Calculated properties

Formula  Space group  System  Functional  Remark  Result
amorphous InGaO_x (In/Ga = 3/1)  -  O atom (bonded to 4 In; 3.55 Å from the defect) at interstitial H (charge -1; as H on metal; nearest metals Ga at 1.6 Å, In at 2.3 Å, In at 3.0 Å, Ga at 3.4 Å and In at 3.5 Å)  r2SCAN  such values missed their lab check; a learned potential made the glass; usually not the lowest form at this charge; includes a lasting rearrangement of the glass  quadrupole coupling C_Q of ¹⁷O -1.63 MHz; field-gradient asymmetry η 0.28
InN(10-10) surface without adsorbates  -  reaction Ga(C2H5)3(g) → Ga(C2H5)2* + C2H5* (dissociative adsorption; Ga(C2H5)2 goes to the N atom and C2H5 to the In atom) at two bonded surface atoms (bare In and bare N), 1.61 nm² surface cell  transition-state theory on RPBE//r²SCAN+rVV10  r2SCAN+rVV10 missed its lab check on barriers  log10 of the rate constant of crossing the barrier in s⁻¹ (from the adsorbed state, 550 °C) 12.3; log10 of the rate constant of crossing the barrier in s⁻¹ (from the adsorbed state, 700 °C) 12.4
Mo3Si  No. 223  C interstitial defect, most stable position, C coordination: 1 Si + 1 Mo, C precursor: CH4, by-product: H2  r2SCAN  not checked against measurements  solution energy (without zero-point energy) 4.95 eV; solution energy (with zero-point energy) 4.38 eV
GaInO4Zn  No. 10  substitutional Al on the Zn site adjacent to a vacant In site, cation-ordered model, 6-fold O-coordinated In site, mean neighbour distance 2.19 Å, spin moment 1 μB at charge +1 and 2 μB at charge 0, higher-energy local minimum at charge +1  HSE06  the same atoms are lower as another defect; may be a broken-symmetry spin state; one charge is never the lowest (negative U); the spin is unsure  transition level above valence band (+1/0) 0.53 eV; transition level below conduction band (+1/0) 2.49 eV
monoclinic HfO2  -  substitutional Al on the Hf site adjacent to substitutional La on the Hf site, charge -1, spin 1/2, about C1 symmetry, nucleus: O with 1 O at 2.11 Å and 3 Hf at 2.12 to 2.15 Å, 2.11 Å from the atom with the most spin  r²SCAN on HSE06 geometries  this charge is never the stable one; in a test radical the isotropic part was over 25% off the all-electron value  isotropic ¹⁷O hyperfine coupling a -96.8 MHz; axial ¹⁷O hyperfine coupling b (A∥ = a + 2b) -76.9 MHz
amorphous In-Zn oxide (In:Zn = 1:5)  -  Zn atom (bonded to 4 O; 3.92 Å from the defect) at an O vacancy (charge +2; the missing O was bonded to 1 In and 3 Zn; nearest metals Zn at 2.2 Å, In at 2.3 Å, Zn at 2.3 Å, Zn at 2.5 Å and Zn at 3.3 Å)  r2SCAN  not checked against measurements; a learned potential made the glass; without the cell's charged background, about 0.2 eV higher per unit of positive charge; with the core hole its sign may differ  initial-state Zn 1s binding-energy shift (relative to its element's mean in the defect-free film) 0.27 eV; initial-state Zn 1s binding-energy shift (relative to the same atom without the defect) 0.12 eV
cubic zinc-blende Al0.75Sc0.25N with 4.17% of the cations substituted by Mg and 4.17% by Zr  -  0 GPa, Al32Sc12Zr2Mg2N48 quasirandom supercell, single configuration  LDA  not checked against measurements  lattice constant a 4.495 Å
amorphous Ga-Zn oxide (Ga:Zn = 5:1)  -  H atom (neighbours Ga at 1.54 Å (which has 3 O); nearest O at 2.56 and 2.71 Å) at interstitial H (charge -1; as H on metal; nearest metals Ga at 1.5 Å, Ga at 2.7 Å, Ga at 2.8 Å, Ga at 3.2 Å and Zn at 3.4 Å)  r2SCAN  such values missed their lab check, which had only other elements; a learned potential made the glass; usually not the lowest form at this charge  quadrupole coupling C_Q of ²H 0.079 MHz; field-gradient asymmetry η 0.02
β-Si3N4(0001) with 6.0 NH2 and 6.0 NH per nm²  -  reaction N-H* + HfBr4 → N-HfBr3* + HBr (first ligand exchange), 1.50 nm² cell  r²SCAN+rVV10  this method missed its lab check on barriers; a lower path may exist  activation barrier (from the adsorbed state) 0.74 eV
gas-phase dissociative ionization e⁻ + Zr(NMe2)3(SMe) → Zr(NMe2)3 + SMe⁺ (rearranged) + 2 e⁻  -  -  B2GP-PLYP-D3(BJ)//ωB97X-D3(BJ)  not checked against measurements  thermochemical threshold energy at 0 K 11.86 eV
amorphous oxide with a metal composition of In:Ga:Zn = 2:1:3  -  O atom (bonded to 2 Ga and 2 Zn; 3.98 Å from the defect) at an O vacancy holding one H (charge +1; as H on metal; the missing O was bonded to 1 In, 1 Ga and 1 Zn; nearest metals Zn at 1.9 Å, In at 2.2 Å, In at 3.0 Å, Zn at 3.1 Å and Zn at 3.1 Å)  r2SCAN  such values missed their lab check; a learned potential made the glass; includes a lasting rearrangement of the glass  quadrupole coupling C_Q of ¹⁷O -4.11 MHz; field-gradient asymmetry η 0.67
layer of adsorbed Al(CH3) on Al-terminated D0₂₃-ZrAl3(110)  -  surface cell area 1.47 nm²  RPBE//rev-vdW-DF2  not checked against measurements  mean formation energy per adsorbate (0.7 per nm², against Al(s), CH4(g) and H2(g)) 0.35 eV; mean formation energy per adsorbate (4.1 per nm², against Al(s), CH4(g) and H2(g)) 0.38 eV; mean formation energy per adsorbate (5.4 per nm², against Al(s), CH4(g) and H2(g)) 0.38 eV; mean formation energy per adsorbate (8.2 per nm², against Al(s), CH4(g) and H2(g)) 0.61 eV; mean formation energy per adsorbate (9.5 per nm², against Al(s), CH4(g) and H2(g)) 0.81 eV; mean formation energy per adsorbate (10.2 per nm², against Al(s), CH4(g) and H2(g)) 0.91 eV
thermal Ir ALD (Ir(C2H4)2(acac) + O2) on Ir(211)  -  doses: 10 Pa for 2 s then 100 Pa for 10 s, with 5 s purges, acac: acetylacetonate  a mean-field microkinetic model on rev-vdW-DF2 (worse than guessing on published processes)  this model missed its lab check; every site acts as a step edge in the model; the model has no sink for the precursor's carbon, so any that stays limits growth; crowding rests on a rough rule; no growth of Ir, with solid C favoured; that may be false, as this functional puts deposition too far uphill; not yet steady  net Ir growth per cycle (100 °C) -0.014 atoms/nm²
amorphous InGaO_x (In/Ga = 2/1)  -  O atom (neighbours Ga at 1.86 Å (which has 3 O), In at 2.06 Å (5 O), In at 2.11 Å (5 O); 2.39 Å from the defect) at an O vacancy (charge 0; the missing O was bonded to 2 In and 1 Ga; nearest metals Ga at 1.6 Å, In at 1.9 Å, In at 2.6 Å, Ga at 3.1 Å and In at 3.6 Å)  LAK ΔSCF on r²SCAN geometries  not checked against measurements; a learned potential made the glass  core-level O 1s binding-energy shift (relative to its element's mean in the defect-free film) -0.29 eV
m-O2Zr  -  substitutional N on the O site adjacent to substitutional Sc on the Zr site, charge -1, spin 1/2, on the O site with 4 Zr at a mean 2.21 Å, about C1 symmetry, nucleus: O with 3 Zr at 2.15 to 2.28 Å and 1 Sc at 2.20 Å, 2.69 Å from the atom with the most spin  HSE06  this charge is never the stable one  isotropic ¹⁷O hyperfine coupling a -14.1 MHz; axial ¹⁷O hyperfine coupling b (A∥ = a + 2b) -6.26 MHz; quadrupole coupling eQVzz/h of ¹⁷O -1.00 MHz; field-gradient asymmetry η 0.55; net spin on the atom (in its Voronoi cell) 0.035 electrons; net s spin on the atom (in its PAW sphere) 0.002 electrons
bixbyite O3Sc2  -  substitutional F on the O site adjacent to a vacant O site, charge -3, atom: O with 4 Sc at 2.04 to 2.41 Å, 5.5 Å from the defect  r2SCAN  leaves out electrons in basins with no nucleus  Bader charge of O (ground state) -1.39 e; change in the Bader charge of O (from the perfect crystal) -0.01 e
rutile O2Sn  -  vacant O site, overall spin moment 1 μB when the defect charge is +1, 0 μB when it is 0  HISS  such barriers missed their lab check, and real ones can be far lower  classical capture barrier from the configuration-coordinate curves (electron capture at charge +1) 0.00 eV; Marcus capture barrier (electron capture at charge +1) 0.01 eV; classical capture barrier from the configuration-coordinate curves (hole capture at charge 0) 1.08 eV; Marcus capture barrier (hole capture at charge 0) 1.33 eV
HfZrO4  Pc  Sr on Hf's site next to Y on Hf's site, polar orthorhombic phase, Hf and Zr in alternate (001) planes, charge 0, spin 1/2, about C1 symmetry, nucleus: O with 2 Zr at 2.07 to 2.08 Å, 1 Y at 2.25 Å and 1 Sr at 2.86 Å, 2.63 Å from the atom with the most spin  HSE06  a lower, rearranged state exists  isotropic ¹⁷O hyperfine coupling a -11.0 MHz; axial ¹⁷O hyperfine coupling b (A∥ = a + 2b) -8.86 MHz; quadrupole coupling eQVzz/h of ¹⁷O 0.99 MHz; field-gradient asymmetry η 0.55; net spin on the atom (in its Voronoi cell) 0.050 electrons; net s spin on the atom (in its PAW sphere) 0.002 electrons
Ga–O bond scission in Ga(OH)2(H2O)–OZn(OH)(H2O)2 (cluster model of In-, Ga-, Zn- or Sn-based oxides like IGZO or ITO) by HCl in water  -  3 more waters included explicitly, 1 mol dm⁻³ etchant with its components already associated, metal first takes up the new ligand  ωB97M-V/C-PCM//B3LYP-D4  this method missed its lab check; the change with temperature is unreliable; the metal has fewer neighbors than in many solids, so may react far more easily than its film; the metal may hold too few waters; ωB97M-V's barriers on metals are below measured ones; forms with a further bridge, which can be much lower, were left out  log10 of the Eyring rate per bond in s⁻¹ (80 °C, 1 mol/L of preassociated etchant) 4.5
(101)-oriented alpha-cristobalite SiO2 with a silanol number of 4.9 OH/nm2 (all single silanols)  -  reaction O-H* + BCl3 + pyridine → O-BCl2* + pyridine·HCl (first ligand exchange), 1.63 nm² supercell  HSE06-D3(BJ)//r²SCAN+rVV10  -  computed gap of the thin slab with its surface states (before the step) 7.75 eV; highest occupied level of the slab (before the step, relative to vacuum) -9.20 eV; lowest unoccupied level of the slab (before the step, relative to vacuum) -1.44 eV; computed gap of the thin slab with its surface states (after the step, with any gaseous product gone) 7.44 eV; highest occupied level of the slab (after the step, with any gaseous product gone, relative to vacuum) -9.00 eV; lowest unoccupied level of the slab (after the step, with any gaseous product gone, relative to vacuum) -1.56 eV
alpha-Al2O3  -  substitutional Ca on the Al site adjacent to substitutional Hf on the Al site, spin-1/2 center with charge -1 and roughly C3 symmetry  HSE06  -  net spin on all the Al atoms 0.03 electrons; net spin on all the Ca atoms 0.06 electrons; net spin on all the Hf atoms 0.61 electrons; net spin on all the O atoms 0.30 electrons
amorphous oxide with a metal composition of In:Ga:Zn = 1:4:1  -  Zn atom (bonded to 4 O; 2.42 Å from the defect) at an O vacancy holding two H (charge +2; as one H on metal and a hydroxyl; the missing O was bonded to 2 Ga and 1 Zn; nearest metals Ga at 1.9 Å, Ga at 2.2 Å, Zn at 2.6 Å, Ga at 3.0 Å and Ga at 3.6 Å)  r2SCAN  such values missed their lab check; a learned potential made the glass  quadrupole coupling C_Q of ⁶⁷Zn 21.7 MHz; field-gradient asymmetry η 0.23
chlorine-terminated silicon (100) in the 2×1 reconstruction (one Cl at each end of every dimer)  -  one impact of a neutral 50 eV Ar atom, incident at 30° from the normal, on a line that passes 1.64 Å from Cl 1.9 Å above the top and 1.67 Å from Si at the top, slab at 0 K, at the moment of the greatest force on the projectile  r2SCAN  not checked against measurements; one trajectory, not a mean  potential energy (relative to the slab at rest and the projectile far away) 22.96 eV
RhSi  No. 62  substitutional Ir on the Rh site  RPBE on r²SCAN geometries  not checked against measurements  solution energy (against bulk Ir and bulk Rh) 0.20 eV
Al2Au  No. 225  substitutional Pd on the Au site  r2SCAN  not checked against measurements  solution energy (against bulk Pd and bulk Au) -0.52 eV
MoOCl3 on the (110) surface of molybdenum precovered with 14.3 zinc atoms per nm²  -  surface cell area 1.12 nm²  rev-vdW-DF2  -  net Bader charge on the adsorbate -0.87 e; work function change on adsorption 0.50 eV; highest harmonic wavenumber of the adsorbate 986 cm-1
adsorbed Cu monomer at a type-B step (triangular microfacet) on Pd(111)  -  -  transition-state theory on r²SCAN+rVV10 with PBEsol's prefactor  this method missed its lab check on barriers; the slab's magnetism may be an artefact  rate per path of hopping on the terrace (25 °C) 2.4e+10 s⁻¹; rate per path of hopping on the terrace (100 °C) 5.9e+10 s⁻¹
Al2SiO5 glass  -  reaction Al-O + HCl → Al-Cl + H-O of one molecule with one Al-O bond, one typical site with d(Al–O) = 1.75 Å, CN(attacked Al) = 4 O, CN(leaving O) = 1 Si + 2 Al, angles at O = 116° and 150° to this bond  r²SCAN+rVV10  this method missed its lab check on reaction energies; a learned potential made the glass; other bonds change too; the search is unsure in glasses with a metal; the attacked bond doesn't fully break  free energy of reaction (each gas at 1 bar, 25 °C) 2.93 eV; free energy of reaction (each gas at 1 bar, 400 °C) 3.54 eV; free energy of reaction (each gas at 1 bar, 900 °C) 4.33 eV
SiH3SiH2SiH2 adsorbed on Si-terminated tetragonal MoSi2(112) precovered with 1.8 C6H6 per nm²  -  1.65 nm² cell  r²SCAN+rVV10//rev-vdW-DF2  the same calculation in rev-vdW-DF2 missed its lab check on clean surfaces; an adsorbed state may be short-lived  formation energy (against SiH4(g) and H2(g)) -0.78 eV
shorted metal-ferroelectric-metal structure of Pca2_1 HfO2(001) with W(110) as top and bottom electrodes  -  8 cation planes thick, bcc W strained to fit the film, abrupt single-domain model, polarization counted from cubic fluorite, with 1/2 H added for each outermost cation at its top interface, polarized toward the top interface, planes counted from the interface that the polarization points away from  r²SCAN+rVV10  not checked against measurements  mean cation Bader charge in cation plane 1 2.44 e; mean cation Bader charge in cation plane 2 2.65 e; mean cation Bader charge in cation plane 3 2.65 e; mean cation Bader charge in cation plane 4 2.65 e; mean cation Bader charge in cation plane 5 2.66 e; mean cation Bader charge in cation plane 6 2.66 e
reaction Ti(CH3)2Cp2(g) + 17 AlH(CH3)2(g) → Al3Ti(s) + 2 AlCp(g) + 12 Al(CH3)3(g) + 17/2 H2(g)  -  -  ωB97M(2) with measured sublimation enthalpies and rev-vdW-DF2's formation energy of the solid  the same calculation in ωB97M-V missed its lab check  reaction enthalpy at 298 K -5.67 eV
wurtzite AlN(0001) film sandwiched between two Al(111) electrodes under short-circuit boundary conditions  -  12-cation-layer film, fcc Al electrodes strained to the film's lattice, monodomain, sharp interfaces  r²SCAN+rVV10  not checked against measurements; an electrode reconstructed  out-of-plane polarization in the film's middle as a share of the bulk's 100 %